| Compound | Case | Method | Remark | Quadrupole coupling constant CQ(²⁷Al) [MHz] | Voronoi spin population of the atom [electrons] |
|---|---|---|---|---|---|
| AlN | germanium–vacancy complex (Ge_Al–Va_N), charge -3, spin 1/2, about Cs symmetry, nucleus: Al with 3 N at 1.91 to 1.92 Å and 1 Ge at 2.37 Å, 2.37 Å from the atom with the most spin | DD-PBE0 on HSE06 geometries | - | -4.72 | 0.029 |
| sapphire (Al2O3) | carbon–zinc complex (C_O–Zn_Al), charge 0, spin 1/2, about C1 symmetry, nucleus: Al with 5 O at 1.85 to 1.99 Å and 1 C at 2.04 Å, 2.04 Å from the atom with the most spin | r2SCAN on HSE06 geometries | this charge is never the stable one | -5.29 | 0.029 |